DFT results

Task: estimate the DFT (PBEsol) result for a (101) thin film of Cu₃Ag₂ (thickness ~8 Å, Ti replacing the outermost Ag atoms).
Answer: work function 4.07 eV